compound	system	theory	remark	result
V_O–2H complex near the interface of a-HfO₂ on a-SiO₂	5.5 Å into the a-SiO₂ from interface 1	r²SCAN	one site in one model; not checked against measurements	energy required to remove 2 H as free atoms, with the charge staying at +1 4.14 eV; energy required to remove 2 H as free atoms, with the charge staying at 0 4.47 eV; E_bind(2 H) referenced to free atoms, positive for binding, at E_F = midgap of a-HfO₂ 4.47 eV; −ΔE for the capture of 2 free H atoms, E_F at the CBM of a-HfO₂ 4.47 eV
O vacancy with 2 H atoms added near the interface between SiO₂ and the polar faces of GaN	2.5 Å into amorphous SiO₂ from interface 1 (Ga face, (0001), of GaN)	HISS	one site in one model; the defect moves or rebonds away from this site; the passivant doesn't stay bonded at the defect; not checked against measurements	dissociation energy into 2 free H atoms, Fermi level at the VBM of GaN 9.32 eV
2H-decorated Si vacancy near the Si₂N₂O/Si(001) interface	depth in Si = 3.5 Å, relative to interface 1	HSE	one site in one model; a broken-symmetry spin state; an unsure charge correction; not checked against measurements	energy required to remove 2 H as free atoms, with the charge staying at +1 7.74 eV; E_bind (positive = bound) referenced to 2 H atoms in vacuum, E_F = E_V of Si 7.85 eV; dissociation energy into 2 free H atoms, Fermi level at midgap of Si 7.24 eV
an O vacancy with added 2 H near the interface of amorphous La2O3 on amorphous SiO2	1.8 Å into the amorphous La2O3 from interface 1	HISS	one site in one model; a nearby site is lower; a lower state of another sort isn't counted; includes a wider rearrangement of the stack; not checked against measurements	energy required to remove 2 H as free atoms, with the charge staying at +1 5.58 eV
Ga vacancy with added 2 H near the interface of pseudomorphic Al0.25Ga0.75N on GaN(0001)	4.2 Å into the Al0.25Ga0.75N from interface 1, the Ga face, (0001), of GaN against Al0.25Ga0.75N	HSE	one site in one model; a broken-symmetry spin state; not checked against measurements	energy required to remove 2 H as free atoms, with the charge staying at +1 9.46 eV
O vacancy decorated with 2 H atoms in the interfacial region of Al₂O₃ on Al₀.₂₅Ga₀.₇₅N(0001)	0.8 Å into amorphous Al₂O₃ from interface 1 (Ga face, (0001), of Al₀.₂₅Ga₀.₇₅N)	HISS	one site in one model; not checked against measurements	energy required to remove 2 H as free atoms, with the charge staying at 0 4.82 eV; binding energy of 2 H atoms with respect to free atoms, positive for bound, Fermi level at the Al₀.₂₅Ga₀.₇₅N conduction-band edge 4.82 eV
V_O + 2H defect close to the orthorhombic Hf₀.₅Zr₀.₅O₂(100)/amorphous Al₂O₃ interface	0.0 Å into the a-Al₂O₃ from interface 1	r²SCAN	one site in one model; a lower structure may be missing; not checked against measurements	energy required to remove 2 H as free atoms, with the charge staying at +2 5.07 eV; binding energy (positive if bound) relative to 2 free H atoms (Fermi level at mid-gap of orthorhombic Hf0.5Zr0.5O2) 5.07 eV
Si vacancy holding 2 added H near the interface of SiO₂ on Si₀.₇₅Ge₀.₂₅(001) with the in-plane lattice of Si	d_int = 0.9 Å (in Si₀.₇₅Ge₀.₂₅, from interface #1)	HISS	one site in one model; the defect moves or rebonds away from this site; includes a wider rearrangement of the stack; not checked against measurements	energy required to remove 2 H as free atoms, with the charge staying at 0 6.12 eV; dissociation energy into 2 free H atoms, Fermi level at the VBM of Si₀.₇₅Ge₀.₂₅ 6.12 eV; binding energy of 2 H atoms with respect to free atoms, positive for bound, Fermi level at the middle of the Si₀.₇₅Ge₀.₂₅ band gap 6.12 eV; binding energy of 2 H atoms with respect to free atoms, positive for bound, Fermi level at the Si₀.₇₅Ge₀.₂₅ conduction-band edge 5.74 eV
Si vacancy with added 2 H near the interface of nitrided SiO2 on 4H-SiC(11-20)	2.2 Å into the 4H-SiC from interface 1	HSE	one site in one model; a nearby site is lower; a lower state of another sort isn't counted; not checked against measurements	binding energy (positive if bound) relative to 2 free H atoms (Fermi level at the CBM of 4H-SiC) 8.43 eV
V_O–2H complex near the interface of a-HfO₂ on a-Al₂O₃	0.1 Å into the a-Al₂O₃ from interface 1	HISS	one site in one model; the defect moves or rebonds away from this site; a lower structure may be missing; the passivant doesn't stay bonded at the defect; its depth differs with its charge; not checked against measurements	E_b relative to 2 free H atoms (positive if bound), E_F at the VBM of a-HfO₂ 11.08 eV; E_bind(2 H) referenced to free atoms, positive for binding, at E_F = midgap of a-HfO₂ 4.72 eV
2H-decorated Si vacancy near the Si₄O₅N₂/Si(001) interface	depth in Si = 1.0 Å, relative to interface 1	HSE	one site in one model; includes a wider rearrangement of the stack; not checked against measurements	energy required to remove 2 H as free atoms, with the charge staying at 0 6.42 eV; E_bind (positive = bound) referenced to 2 H atoms in vacuum, E_F = E_V of Si 6.02 eV; dissociation energy into 2 free H atoms, Fermi level at midgap of Si 6.42 eV; dissociation energy into 2 free H atoms, Fermi level at the CBM of Si 6.42 eV
near-interface N vacancy complexed with 2 H atoms at Si₃N₄/Si(001)	0.3 Å into the a-Si₃N₄ from interface 1	HSE	one site in one model; a nearby site is lower; a lower state of another sort isn't counted; not checked against measurements	energy required to remove 2 H as free atoms, with the charge staying at +1 8.34 eV; E_bind (positive = bound) referenced to 2 H atoms in vacuum, E_F = E_V of Si 8.34 eV
Ga vacancy decorated with 2 H atoms near the Al₂O₃/GaN(0001) interface	at a depth of 3.4 Å in GaN, measured from interface 1 between its Ga face (0001) and Al₂O₃	HISS	one site in one model; the defect moves or rebonds away from this site; includes a wider rearrangement of the stack; an unsure charge correction; not checked against measurements	dissociation energy into 2 free H atoms, Fermi level at the VBM of GaN 8.86 eV
V_O–2H complex near the interface of a-Al₂O₃ on a-SiO₂	0.5 Å into the a-SiO₂ from interface 1	HISS	one site in one model; not checked against measurements	energy required to remove 2 H as free atoms, with the charge staying at 0 5.09 eV; −ΔE for the capture of 2 free H atoms, E_F at the CBM of a-Al₂O₃ 6.37 eV
V_O + 2H defect close to the orthorhombic Hf₀.₅Zr₀.₅O₂(100)/amorphous SiO₂ interface	1.8 Å from interface 1, on the orthorhombic Hf₀.₅Zr₀.₅O₂ side	r²SCAN	one site in one model; the defect moves or rebonds away from this site; a nearby site is lower; a lower state of another sort isn't counted; not checked against measurements	energy required to remove 2 H as free atoms, with the charge staying at +2 2.52 eV